Calculated properties

## AlCl3F(a) → AlCl3(a) + F(a) on the Al-terminated (100) face of RuAl
harmonic transition-state theory on RPBE//rev-vdW-DF2 results
log10 of the forward rate constant in s⁻¹ (200 °C): 7.5
log10 of the forward rate constant in s⁻¹ (300 °C): 8.5
log10 of the forward rate constant in s⁻¹ (400 °C): 9.2
log10 of the backward rate constant in s⁻¹ (300 °C, per site at unit coverages): 8.7

## reduced-density amorphous InGaZnO4 (ρ = 5.24 g cm⁻³), O atom (bonded to 1 In and 2 Ga at 1.88 to 2.23 Å), no defects, quench #1
HSE06 on r2SCAN geometries results
remark: such values missed their lab check; a learned potential made the glass
quadrupole coupling C_Q of ¹⁷O: 4.84 MHz

## amorphous phase of In-Ga-Zn-O with 5:1:3 cation stoichiometry, O atom (bonded to 1 In and 3 Zn; 2.95 Å from the defect) at interstitial H (charge +1; as a hydroxyl; nearest metals Zn at 2.6 Å, In at 2.8 Å, Zn at 2.8 Å, In at 2.9 Å and Ga at 3.0 Å)
LAK on r2SCAN geometries results
remark: such values missed their lab check; a learned potential made the glass; includes a lasting rearrangement of the glass
quadrupole coupling C_Q of ¹⁷O: 1.66 MHz

## bare CaO(100), reaction Ca* + SiCl4(g) → [1 Si in Ca's place, with 2 Cl adsorbed]* + CaCl2(g) at a top Ca atom (originally bonded to 5 O), 1.37 nm² cell
r2SCAN+rVV10 results
remark: not checked against measurements
reaction energy of the conversion: -2.79 eV

## adsorbed NO on Ru(10-11)
rev-vdW-DF2 results
zero-point energy change on adsorption: 0.05 eV
net Bader charge on the adsorbate: -0.97 e
work function change on adsorption (one adsorbate per 0.93 nm²): 0.15 eV
highest harmonic wavenumber of the adsorbate: 754 cm-1

## a regular O atom near the interface of amorphous Al2O3 on amorphous InGaZn4O7, 1.3 Å into the amorphous Al2O3 from interface 2, total charge +1, reaction: O-H → H on another O, sought towards the channel's middle
r2SCAN meta-GGA results
remark: one path at one site in one model; the products have a lower arrangement; not checked against measurements
reverse barrier: 0.32 eV

## Be/Ti co-substituted wurtzite GaN with cation-site fractions of 16.7% Be and 16.7% Ti, σ = 0, single SQS configuration, Ga32Be8Ti8N48
HSE06 hybrid DFT results
remark: not checked against measurements
static permittivity perpendicular to c (at fixed strain): 11.33
static permittivity along c (at fixed strain): 13.56

## rutile TiO2, (110) film clamped to the lattice of SnO2, space group Ima2, the ideal rutile cell's axes a ≤ b
PBEsol on r2SCAN+rVV10 geometries results
remark: not checked against measurements
mean Born effective charge of Ti along a: 5.86 e
mean Born effective charge of Ti along b: 5.86 e
mean Born effective charge of Ti along c: 5.85 e
mean Born effective charge of O along a: -2.93 e
mean Born effective charge of O along b: -2.93 e
mean Born effective charge of O along c: -2.92 e

## amorphous SiO2 with 4.1 OH per 100 Å² of surface, reaction O-[C3H9Si]* + MoCl5 → O-MoCl4* + [C3H9Si]Cl at a full inhibitor layer of (dimethylamino)trimethylsilane (bound by SiMe3(NMe2) + H* → SiC3H9* + C2H7N; 2.8 per nm²), less one molecule per cell,, 1.45 nm² surface unit cell
r2SCAN+rVV10 results
remark: an unconfirmed saddle; one patch of a glass that a learned potential made; the slab has a lower form
Bader charge of the reacting O atom at the transition state: -1.47 e
Bader charge of the reacting Si atom at the transition state: 2.84 e
Bader charge of the reacting Mo atom at the transition state: 2.22 e
Bader charge of the reacting Cl atom at the transition state: -0.52 e

## 4H-SiC, scandium incorporated on the silicon sublattice complexed with the carbon self-interstitial, 4H, q = -1, Cs symmetry
HSE06 at r2SCAN's lattice results
bond length C-C (at the defect): 1.350 Å

## phosphosilicate glass with one P to eight Si (modelled as Si32P4O74), reaction P=O + HF → P(F)-OH of one molecule with one P=O bond, at one 1.45 Å bond picked for a low transition state, with the attacked P bonded to 4 O, and the double bond's O to 1 P
transition-state theory on r2SCAN+rVV10 results
remark: not checked against measurements; the glass is a bond-switching model; other bonds change too; the highest of 2 saddles; rough, as the saddle's unstable mode wasn't resolved; no tunnelling or back reaction
log10 of the prefactor in s⁻¹ (including the zero-point term, 25 °C): 11.8
log10 of the rate constant in s⁻¹ (once the molecule is beside the bond, 400 °C): 7.6
log10 of the rate per bond in s⁻¹ (in equilibrium with the gas at 1 bar, 400 °C): 4.7
log10 of the prefactor in s⁻¹ (including the zero-point term, 400 °C): 12.3
log10 of the rate constant in s⁻¹ (once the molecule is beside the bond, 900 °C): 9.8
log10 of the rate per bond in s⁻¹ (in equilibrium with the gas at 1 bar, 900 °C): 4.9

## scission of chemisorbed SiCl3N(CH3)2 into adsorbed SiCl2N(CH3)2 and adsorbed Cl on CsCl-type RuSi(110) with Ru/Si termination
harmonic transition-state theory on RPBE//rev-vdW-DF2 results
remark: the reactant is unbound in this method, so this means little
log10 of the forward rate constant in s⁻¹ (200 °C): 0.7
log10 of the forward rate constant in s⁻¹ (300 °C): 2.7
log10 of the forward rate constant in s⁻¹ (400 °C): 4.1

## the gas-phase ion-pair formation e⁻ + RuCpMe(CO)2 → RuCp(CO)2⁺ + CH3⁻ + e⁻
PBE0-D3(BJ)//ωB97X-D3(BJ) results
remark: not checked against measurements
thermochemical threshold energy at 0 K: 9.28 eV

## amorphous Al2O3 on amorphous InGa3Zn2O8, O atom (bonded to 1 Al at 1.74 Å, 1 Ga at 1.85 Å and 1 Zn at 2.01 Å; 4.0 Å from the defect's centre; 1.1 Å into the amorphous InGa3Zn2O8 from the interface) at an O vacancy with added 2 H (charge +4; 1.1 Å into the amorphous Al2O3 from the interface) in a stack
HSE06 ΔSCF results
remark: atoms' shifts narrowly missed their lab check; one small model of the interface; includes a wider rearrangement of the stack; atoms move off their sites; the passivant doesn't stay bonded at the defect
core-level O 1s binding-energy shift (relative to the same atom without the defect): 1.16 eV

## gaseous FeOF, name: fluorooxoiron
ωB97M-V//ωB97X-D3(BJ) results
remark: a ground state's spin is unsure; spin-contaminated
O 2p share of the orbital emptied by vertical ionization: 94 %
Fe 3d share of the orbital emptied by vertical ionization: 4 %
root-mean-square radius of the orbital emptied by vertical ionization: 1.0 Å

## a-Si3N4 surface bearing 4.3 NH2 groups and 4.3 NH groups per nm², reaction N-H* + HfI4 → N-HfI3* + HI at a full inhibitor layer of acetic acid (bound by AcOH + NH2* → C2H3O2* + NH3; 4.3 per nm²), 1.16 nm² surface unit cell
HSE06-D3(BJ)//r2SCAN+rVV10 results
remark: not checked against measurements; its edge-sharing tetrahedra may be unusually reactive; one patch of a glass that a learned potential made; the slab has a lower form
transition-state energy (relative to the separated reactants): 0.08 eV
activation barrier (from the adsorbed state): 1.68 eV
shift of the transition-state energy by the inhibitor (inhibited less uninhibited surface, each at its best site): 1.90 eV
reaction energy (from the separated reactants to the adsorbed products): -0.44 eV
reaction energy (from the separated reactants to the separated products): -0.35 eV

## the gas-phase reaction InCl2(OMe) → InCl2 + OMe
PBE0-D3(BJ) results
remark: not checked against measurements
bond dissociation enthalpy at 298 K: 257.7 kJ/mol
reaction entropy at 298 K and 1 bar: 156 J/(mol K)

## bare TiN(100), reaction RuCp2 → C10H9Ru* + H* (by C-H scission, on the surface's metal atoms; RuCp2 = bis(cyclopentadienyl)ruthenium) at a full inhibitor layer of 3-hexyne (bound by hexyne → C6H9* + ½ H2; 2.8 per nm²), 1.78 nm² cell, gas at 10 Pa
transition-state theory on r2SCAN+rVV10 results
remark: not checked against measurements; a higher saddle may lie on the way; an unconfirmed saddle; with estimated vibrations
log10 of the reverse rate constant in s⁻¹ (250 °C): 5.1
log10 of the reaction probability per collision (250 °C): -24.5

## clean Ir(111), etch step CF4(g) → CF3 (on 1 Ir) + F (on 1 Ir) (CF4 breaking its C-F bond), surface unit cell of 1.02 nm²
rev-vdW-DF2//r2SCAN+rVV10 results
remark: not checked against measurements
activation barrier (from the adsorbed state): 2.09 eV
transition-state energy (relative to the separated reactants): 1.95 eV
reverse barrier: 2.03 eV
overall barrier (largest rise from any state to a later one): 2.09 eV

## H* on Cl-precovered, Si-terminated tetragonal MoSi2(112) (4.8 Cl/nm²), 1.24 nm² surface supercell
optB88-vdW//rev-vdW-DF2 results
remark: the same calculation in rev-vdW-DF2 missed its lab check on clean surfaces
formation energy (against H2(g)): -0.19 eV
change in adsorption energy from the clean surface (positive if weaker): 0.35 eV

## wurtzite GaN, (0001) film at +1% biaxial strain, single domain
r2SCAN+rVV10 results
remark: not checked against measurements
piezoelectric constant e33: 0.90 C/m²
piezoelectric constant e31: -0.34 C/m²
piezoelectric constant e15: -0.26 C/m²
piezoelectric constant e31,f of a clamped film: -0.57 C/m²

## reactant complex of the gas-phase protolysis MoO2Br2 + CH3CH(CH3)OH → MoO2(CH3CH(CH3)O)Br + HBr, multiplicity: singlet
r2SCAN-D4//ωB97X-D3(BJ) results
remark: not checked against measurements
enthalpy at 298 K relative to the separated reactants: -46.4 kJ/mol

## clean Pt(111), O atom (in Cl2MoO; bonded to Mo) of the adsorbed product of the step MoO2Cl2 → MoOCl2* + O*, surface coverage 0.94 nm⁻²
RPBE ΔSCF on r2SCAN+rVV10 geometries results
remark: not checked against measurements; the program warned about the relaxation's electronic state; the product may have lower forms
core-level O 1s binding-energy shift (relative to O bonded to Mo in gaseous MoO2Cl2, after adding the adsorbate-free surface's work function): -2.59 eV

## interstitial Li inside the layer in free-standing monolayer 2H-MoTe2
r2SCAN+rVV10 results
remark: the same atoms are lower as another defect; not checked against measurements
formation energy when neutral (from bcc Li): 1.14 eV